{"formula": "Sr₃Cd₁₁", "sg": "Immm", "xc": "DFT (r2SCAN)", "average volume per atom [A^3/atom]": 26.0}
{"formula": "GeSiO₃", "sg": "R3̄", "xc": "HSE06+D3", "enthalpy of formation [eV per atom]": -1.53}
{"formula": "LiSrSb", "sg": "Pnma", "xc": "a fit to the RPA's screening (on r²SCAN's bands)", "screening parameter μ [Å⁻¹]": 1.13}
{"formula": "Zr4Pd2O", "sg": "Fd-3m", "xc": "DFT-PBEsol", "enthalpy of formation [eV per atom]": -1.23}